First-principles data

With a photodiode's simulation (drift-diffusion, with HSE06's gap and AMSET on r2SCAN's bands), we obtain for CaAl2O4 (monocalcium aluminate) (space group P21/m, no. 11) (remark: for evenly absorbed light, since the calculation absorbs none) a PD bandwidth of 2.42 GHz and a saturation photocurrent per unit area of 671.5 A/cm².
Calculations on a (001) slab of K2MnCr2S6 (space group C2/m, no. 12) with r²SCAN (remark: may be polar) yield a surface energy γ of 1.0 J/m2.
With r2SCAN+rVV10, we obtain for Fe5B2 (space group C2/c, no. 15) a modulus of elasticity in shear of 87 GPa and a modulus of elasticity of 229 GPa.
With r²SCAN, we obtain for Sr2YSbO6 (space group Fm-3m, no. 225) a density of 5.58 g/cm3, a decomposition energy (negative if stable) of 48 meV atom⁻¹ and an E_coh of 5.63 eV atom⁻¹.
Calculations on YMg3Rh (space group Cmcm, no. 63) with r²SCAN yield a cell volume per atom of 26 Å^3/atom.
Calculations on SrMgCoN2 (space group C2/m, no. 12) (temperature: 300, mass of: Mg, mass: 40.1) with Boltzmann equation in r2SCAN, with Mg's mass set to 40.1 (remark: without scattering by spins) yield a κl,b (300 K, BTE, r2SCAN, mass substitution on one element) of 7.24 W/m·K and a κph ∥ c (300 K, phonon BTE, DFT-r2SCAN, modified mass for one element) of 7.08 W/m·K.
With r²SCAN, we obtain for a (100) slab of RbNbO3 (rubidium niobate) (space group P4mm, no. 99) a surface energy γ of 0.8 J/m2.
Calculations on a (111) slab of CdP2 (cadmium diphosphide) (space group Pna21, no. 33) with r²SCAN (remark: may be polar) yield a surface energy γ of 0.7 J/m2.
With Boltzmann equation in r2SCAN+U, we obtain for delafossite copper gallium oxide (space group R-3m, no. 166) a lattice thermal conductivity anisotropy κ_max/κ_min at 300 K (r2SCAN+U, BTE) of 1.70, a κ_lat along the lowest-conductivity axis (T = 300 K, BTE, r²SCAN+U) of 23.45 W/m·K, a mode-averaged phonon linewidth normalized by frequency at 300 K in r2SCAN with a Hubbard U correction of 1.9 % and a directionally averaged κL at 300 K (BTE, r2SCAN+U) of 28.96 W/m·K.
With r²SCAN, we obtain for Ag2CdSiS4 (space group Pmn21, no. 31) a cell volume per atom of 22 Å^3/atom.
With r2SCAN+rVV10, we obtain for Hf2N2S (space group Immm, no. 71) a cell volume per atom of 16 Å^3/atom.
With r²SCAN, we obtain for a (201) slab of SrO2 (strontium peroxide) (space group Immm, no. 71) a surface energy γ of 0.5 J/m2.
With r²SCAN, we obtain for a (114) slab of Cu4MnTe4 (space group I-42m, no. 121) a surface energy γ of 0.4 J/m2.
Calculations on KLiTe (space group P4/nmm, no. 129) with Boltzmann equation in r2SCAN+rVV10 yield a coherence fraction κC/(κP + κC) at 300 K from r2SCAN BTE calculations of 2.00 %, a highest-to-lowest directional ratio of lattice thermal conductivity κl at 300 K obtained by solving the BTE with r2SCAN force constants of 1.96, a lattice thermal conductivity along the least conductive direction at 300 K (BTE, r2SCAN) of 1.73 W/m·K, a ⟨Γ/ω⟩ (phonon BTE, r2SCAN, 300 K) of 1.80 % and a r2SCAN BTE lattice thermal conductivity at 300 K, averaged over x, y and z of 2.83 W/m·K.
Calculations on hercynite (iron aluminate) with r2SCAN with the gap of HSE06, with independent particles yield an imaginary part of the film's refractive index at 365 nm of 0.00 and a n_film(365 nm) of 1.79.
With r2SCAN+rVV10, we obtain for Y4AuTe3 (space group Pm-3m, no. 221) (temperature: 300) a fractional four-phonon contribution to the inverse lifetime of heat-carrying phonons at 300 K from Boltzmann transport theory at the r2SCAN level of 20.9 % and a phonon mean free path at 50% cumulative lattice thermal conductivity at 300 K (BTE, r2SCAN) of 15.2 nm.